Calculated properties

formula, symmetry, case, functional, surface energy γ [J m⁻²]
beta-V2N, P-31m, (10-10) surface, r2SCAN, 3.02
Bi2MgO4, P42/mbc, (110) surface, r2SCAN, 0.40